At the r2SCAN level, a (1 0 1)-oriented surface of Y3ScAl4 (P4/mmm) (half a plane of Sc termination above Al) shows a shift of the outer Sc atoms toward the vacuum, relative to the slab midplane of -0.20 angstrom.

According to HSE06, O_{N}–C_{Si} in beta-Si3N4 has a metastable transition level ε(-4/-5) measured from the VBM of 5.14 eV, a metastable transition level ε(-4/-5) measured down from the CBM of 0.64 eV, a metastable transition level ε(-5/-6) measured from the VBM of 5.66 eV and a metastable transition level ε(-5/-6) measured down from the CBM of 0.12 eV.

At the HSE06 level, Si_{Zr}–Mg_{Zr} in monoclinic ZrO2 (remark: some electrons of Mg_Zr–Si_Zr(-3) may be the host's own) shows a net magnetic moment of the defect with charge -3 of 1 μB.

At the r2SCAN on a learned potential's paths level, Sr_{i} diffusion in Sr3Au2 (R-3) (path: the easiest that leads in all three directions) shows a migration energy for three-dimensional diffusion of 0.24 eV.

At the r2SCAN with HSE06 band edges level, V_{Se} in Ag2Al2SeS3 (C2) shows a transition level ε(+2/0) measured from the VBM of 0.99 eV, a transition level ε(+2/0) measured down from the CBM of 1.92 eV, a transition level ε(0/-1) measured from the VBM of 2.32 eV and a transition level ε(0/-1) measured down from the CBM of 0.59 eV.

According to r2SCAN, the (0001) surface of Zr2Ta3Ir (P63/mmc) (ending in half a plane of Ir over Zr) has a specific surface energy of 2.9 J m⁻².

At the HSE06 level, Al on Hf's site in 1T-HfS2 (P-3m1) (remark: further charges may be stable) shows a transition level ε(+1/-1) measured from the VBM of 0.24 eV and a transition level ε(+1/-1) measured down from the CBM of 1.62 eV.

According to r2SCAN, a (1 0 0)-oriented surface of TaNiGa (F-43m) (Ni termination above TaGa) has a vacuum work function of 4.4 eV.

According to HSE06, S_{N}–O_{N} in cubic BN has a net magnetic moment of the defect with charge +2 of 0 μB and a net magnetic moment of the defect with charge 0 of 0 μB.

According to r2SCAN, a (1 0 2)-oriented surface of Hf3ZrO8 (P-1) (4 O termination above 2 O) has a height of occupied surface states above the valence-band maximum (VBM) of 0.23 eV and an azimuthally averaged tensile surface stress of 0.2 N/m.

At the r2SCAN+rVV10 level, a (0 4 1)-oriented surface of ZnScInSe3 (Cmcm) (half a plane of ScSe4 termination above In) shows an energy of the lowest unoccupied surface state below the CBM of 0.25 eV and an azimuthally averaged tensile surface stress of 0.0 N/m.

At the r2SCAN level, the (100) surface of SmSF (P4/nmm) (ending in SmSF over SmSF) shows a specific surface energy of 1.0 J m⁻².